Calculated properties

r2SCAN gives La10Sn3Sb3 (space group P-62m) a resistivity times mean free path along worst axis of 55.4 ×10⁻¹⁶ Ω m² and a spin polarisation of current of 69 %.

r2SCAN predicts that monoclinic Ba3Mg2In4 (space group No. 12) has a resistivity times mean free path along worst axis of 51.0 ×10⁻¹⁶ Ω m².

r2SCAN predicts that orthorhombic Ni6Cu5As (space group No. 71) has a resistivity times mean free path along worst axis of 16.1 ×10⁻¹⁶ Ω m².

r2SCAN gives Ba3Sn5 (space group Fdd2) a resistivity times mean free path along worst axis of 283 ×10⁻¹⁶ Ω m².

r2SCAN predicts that tetragonal La2ScPt4Zn3 (space group No. 115) has a resistivity times mean free path along worst axis of 31.4 ×10⁻¹⁶ Ω m².

r2SCAN predicts that orthorhombic GdIr2B2 (space group No. 70) has a resistivity times mean free path along worst axis of 24.0 ×10⁻¹⁶ Ω m² and a spin polarisation of current of 14 %.

r2SCAN predicts that rhombohedral ZrTi2C2 (space group No. 166) has a resistivity times mean free path along worst axis of 21.7 ×10⁻¹⁶ Ω m².

r2SCAN predicts that rhombohedral YTaN2 (space group No. 166) has a resistivity times mean free path along worst axis of 14.8 ×10⁻¹⁶ Ω m².

r2SCAN predicts that tetragonal La2YGaC (space group No. 123) has a resistivity times mean free path along worst axis of 55.2 ×10⁻¹⁶ Ω m².

r2SCAN predicts that tetragonal Zr4MnNi (space group No. 97) has a resistivity times mean free path along worst axis of 22.8 ×10⁻¹⁶ Ω m².

r2SCAN predicts that Rh5SnAs (space group P4/mmm) has a resistivity times mean free path along worst axis of 11.2 ×10⁻¹⁶ Ω m².

r2SCAN gives hexagonal Nb4AuB2S (space group No. 187) a resistivity times mean free path along worst axis of 20.7 ×10⁻¹⁶ Ω m².